Computed values

Crystal	Space group	System	Functional	Remark	Result
amorphous ternary oxide containing gallium and zinc in a mole ratio of 1 to 2	-	Zn atom (bonded to 4 O; 3.96 Å from the defect) at an O vacancy with one H 4.0 Å away (charge -1; as H on metal; the missing O was bonded to 1 Ga and 2 Zn; the metals nearest to the vacant site are Zn at 1.4 Å, Zn at 1.7 Å, Ga at 2.1 Å, Ga at 3.1 Å and Zn at 3.2 Å)	DFT (r2SCAN)	not checked against measurements; a learned potential made the glass; metals trap two of the electrons, and in HSE06 such forms are almost never as stable as charge +1; without the cell's charged background, about 0.2 eV higher per unit of positive charge; with the core hole its sign may differ	Zn 1s XPS binding energy shift (initial-state approximation) referenced to the mean of all Zn sites in the defect-free film -0.74 eV; defect-induced initial-state shift in the Zn 1s binding energy of the same atom 0.04 eV
reaction Ru(hfac)2(CO)2* + O* → Ru(hfac)(CO)2* + CF3C(O)2CHC(CF3)O* on Ru(0001) precovered with 5.0 O per nm²	-	1.59 nm² cell, hfac: hexafluoroacetylacetonate	harmonic transition-state theory on r2SCAN+rVV10//rev-vdW-DF2	the same calculation in rev-vdW-DF2 missed its lab check on clean surfaces' barriers; only an estimate, as no saddle converged; may be too fast, as any rise to the separated fragments isn't counted	log10 of the forward rate coefficient in s⁻¹ per surface site at 200 °C, for unit coverages of the reactants -13.6; log10 of the forward rate coefficient in s⁻¹ per surface site at 300 °C, for unit coverages of the reactants -8.8; log10 of the forward rate coefficient in s⁻¹ per surface site at 400 °C, for unit coverages of the reactants -5.4
Sb adatom at a close-packed Ir(100) step	-	-	DFT-PBEsol	-	total-energy difference, adatom at the base of the step minus adatom on the terrace 0.076 eV
Hf-substituted perovskite BaZrO$_3$ (4 Hf on Zr sites per 8 formula units)	-	one quasi-random cell, stress-free, space group P2/m	DFT-PBEsol	not checked against measurements; its symmetry isn't settled	frequency of the lowest optical mode at Γ in the 40-atom cell without LO-TO splitting 17 cm^-1; highest optic-mode wavenumber at the Brillouin-zone centre (cell of 40 atoms, LO–TO splitting omitted) 804 cm^-1
Pca2₁ Hf$_{0.5}$Zr$_{0.5}$O$_2$	-	clamped to the polar phase's (101) plane at +2% biaxial strain, in its own lowest orientation, one quasi-random Hf16Zr16O64 cell	DFT (r2SCAN)	not checked against measurements	energy relative to the polar orthorhombic Pca2_1 film 0.0 meV per formula unit
amorphous SiO$_2$ surface model (OH coverage = 4.1 nm⁻²)	-	band of the O-H stretch of OH bonded to Hf (the higher in wavenumber of 2 such; one mode per cell) at the reacting site after the step O-H* + O-Hf(OH)3* → (O)2Hf(OH)2* + H2O (earlier: HfCl4 binds at O-H and loses Cl as HCl, then H2O replaces the grafted group's Cl with OH, releasing HCl (three times)), 1.5 nm² cell	rev-vdW-DF2	such values missed their lab check in r2SCAN+rVV10; one small patch, and a learned potential made the glass; the product may have lower forms	band position (harmonic approximation) 3804 cm^-1
IrAl	Pm-3m, No. 221	Si diffusion by exchange with a vacancy, on Al's site, paired with a vacancy of Al	optB86b-vdW on r2SCAN geometries	not checked against measurements; an upper bound; activation energies built on it missed their lab check	migration energy for three-dimensional diffusion 2.30 eV; highest transition-state energy among the impurity hops, referenced to the ground-state impurity–vacancy complex 1.54 eV
F_O defect in a-In-Zn-O (In/Zn = 1/3)	-	at an O site originally bonded to Zn at 1.95 Å, Zn at 2.00 Å, Zn at 2.03 Å, In at 2.05 Å	HSE06 (relaxed in HSE06)	a learned potential made the glass; not checked against measurements; one site in one model; includes a lasting rearrangement of the glass	reaction energy for filling the oxygen vacancy with ½F$_2$ (charge state 0 → +1, Fermi level at the CBM, negative if favorable) -4.23 eV; reaction energy for filling the oxygen vacancy with ½F$_2$ (charge state +2 → +1, Fermi level at the CBM, negative if favorable) -4.72 eV